DFT results

Co7Pt (space group Fm-3m) by r2SCAN => density of states within about 0.4 eV of the Fermi energy 0.863 states/eV per atom, spin polarisation near the Fermi level -70.92 %, maximum local spin moment 1.982 μB, alloy formation energy referenced to the Fm-3m phases of cobalt and platinum -11.37 meV per atom
(100) SrMoNiP2 surface (space group I-4m2), 3.9 Å thick film by PBEsol+SOC => magnetization M 0.36 Bohr magnetons per atom
delafossite YCuO2 (space group R-3m), Al(Cu) center, on 1 of 7 sublattice sites by HSE06 => calculated widest band gap in the vicinity of the Fermi level 2.155 eV, calculated gap between the highest occupied and lowest unoccupied levels 2.155 eV; vs experimental value: undoped YCuO2 (phase not stated): optical gap 3.5 eV
HfSe2 (space group R-3m), free-standing 2D crystal, layer number N = 1 by HSE06+D3 => E_vac − E_CBM 4.80 eV
TaRh3 (space group R-3m), (0001) surface, 4.4 Å film by r2SCAN => mean nearest-neighbor separation 2.526 angstrom, z_max − z_min of the slab's atomic positions 2.168 angstrom, minimum interatomic distance 2.526 angstrom
(11-20) CsY2TlSe4 surface (space group P-6m2), 10.3 Å thick film by optPBE-vdW => E_vac − E_CBM 2.57 eV
WMo3SSe7 (space group P3m1) by GW (G0W0 from PBEsol) => calculated widest band gap in the vicinity of the Fermi level 1.071 eV, calculated gap between the highest occupied and lowest unoccupied levels 1.071 eV
TaNiCuZn (space group F-43m), Al(Zn) center, on 1 of 8 sublattice sites by r2SCAN => density of states within about 0.4 eV of the Fermi energy 0.371 states/eV per atom
Pb4Cd2Se5Te (space group P-3m1) by PET-OMAD-S (machine-learned potential) => B_0 51 GPa
MgCN2 (space group P6_3/mmc), B(C) center, with 25% boron by WC => calculated widest band gap in the vicinity of the Fermi level 3.105 eV, calculated gap between the highest occupied and lowest unoccupied levels 0.000 eV
Zr2CuAl5 (space group Pbam), Hf(Zr) center, on 1 of 8 sublattice sites by MS-PBEl (remark: doubtful: it includes the strain energy of another functional's geometry) => substitution energy 0.38 eV
(110) full-Heusler TiRu2Si surface, 18.9 Å thick film by LDA => density of states within about 0.2 eV of the Fermi energy 0.257 states/eV per atom
Ni3Cu2Al (space group P-3m1) by EAM (force field) => arithmetic mean of the Voigt and Reuss shear moduli 46.49 GPa, E_VRH 120.6 GPa, single-crystal elastic constant C11 176.9 GPa, single-crystal elastic constant C12 67.33 GPa, single-crystal elastic constant C13 52.37 GPa, single-crystal elastic constant C33 195.0 GPa
Mg3Rh3In (space group R-3m) by PBEsol => single-crystal elastic constant C33 177.9 GPa, single-crystal elastic constant C44 60.85 GPa, Poisson's ratio (Voigt–Reuss–Hill average) 0.269
(001) HfGe surface (space group Fm-3m), 10.7 Å thick film by r2SCAN => surface energy σ 1.00 J m-2
(100) FePdNi4 surface (space group C2/m), 11.3 Å thick film by HSE06 => calculated band gap 0.00 eV
CaLa2Ru (space group C2/m), (100) surface, 12.6 Å film by PBEsol => density of states within about 0.2 eV of the Fermi energy 0.759 states/eV per atom
(100) Au2In2Bi surface (space group Cmc2_1), 6.4 Å thick film by HSE06 (remark: doubtful: it includes the strain energy of another functional's geometry) => surface energy σ 0.51 J m-2
InGa3P3As (space group Pm) by GW (G0W0 from HSE06) => calculated band gap 2.02 eV
BaMgZn2Al2 (space group P-3m1), Zn(i)⁰ center, 24-atom supercell, referenced to the pure elements by SevenNet-0 (machine-learned potential) => E_f 0.61 eV
(100) SrSnS2 surface (space group Pmn2_1), 10.4 Å thick film by MS-B86bl => E_vac − E_CBM 2.96 eV
YNpSb2 (space group P4/mmm) by PBEsol => mass density 8.284 g/cm3, mean nearest-neighbor separation 3.050 angstrom, average distance from Np to its 6 nearest neighbors 3.056 angstrom, average distance from Y to its 6 nearest neighbors 3.056 angstrom
LaAlTa2O8 (space group Cm), neutral O vacancy (site 4 of 8), 48-atom cell by SCAN+rVV10 => calculated widest band gap in the vicinity of the Fermi level 2.680 eV, calculated gap between the highest occupied and lowest unoccupied levels 0.407 eV
Mg4IrCu2 (space group R-3m) by LDA => density of states within about 0.2 eV of the Fermi energy 0.433 states/eV per atom
Au3Ag3Al2 (space group P-62m), Hg(Au) center, on 1 of 9 sublattice sites by HSE06 => substitution energy 0.93 eV
Nb2Mo3Se10 (space group Cm), sheet, 2 layers by r2SCAN+D3(BJ) => workfunction 5.47 eV
Eu2CoS2Te2O14 (space group P-1) by PBEsol => maximum local spin moment 6.365 μB
(0001) MgGa2 surface (space group P6_3/mmc), 3.4 Å thick film by HSE06 => density of states within about 0.2 eV of the Fermi energy 1.116 states/eV per atom
Ta2Al, slab model of the (101) surface, roughly 10 angstroms thick by HSE06 => density of states within about 0.2 eV of the Fermi energy 0.619 states/eV per atom
WO3 (space group P2_12_12_1), Mo(W) center, on 1 of 8 sublattice sites by PBEsol => substitution energy 0.98 eV
LaPtSbO6 (space group P312), Sb(i)⁰ center, 54-atom supercell by r2SCAN => net spin magnetic moment per cell 1 μB, maximum local spin moment 0.222 μB
CrSCl (space group P3m1), sheet, 3 layers by LDA => maximum local spin moment 2.713 μB, magnetocrystalline anisotropy energy (positive for an easy axis) 0.025 meV per atom, magnetocrystalline anisotropy energy per unit film area (positive for an easy axis) 0.381 mJ/m², orbital magnetic moment of the most magnetic element -0.014 μB